First-principles data

PBEsol+U gives zinc-blende ZnSe [F-43m, cubic] (-3% uniaxial strain along [111]) a strain energy per atom of 6.723 meV per atom and a tension-positive uniaxial stress of -2.864 GPa. GFN1-xTB (tight binding) predicts that Co3Si [P6_3/mmc, hexagonal] (+3% biaxial strain in the (10-10) plane) has a strain energy per atom of 19.09 meV per atom and an average in-plane normal stress (+ tensile, − compressive) of 8.376 GPa. PET-OMAD-S (machine-learned potential) gives Y2Ir2In [Immm, orthorhombic] (+3% biaxial strain in the (100) plane, other dimensions held) a strain energy per atom of 26.52 meV per atom and an average in-plane normal stress (+ tensile, − compressive) of 6.342 GPa. PBEsol predicts that In3GaTeS3 [Pm, monoclinic] (+0.5% biaxial strain in the (001) plane) has a strain energy per atom of 0.242 meV per atom and an average in-plane normal stress (+ tensile, − compressive) of 0.311 GPa.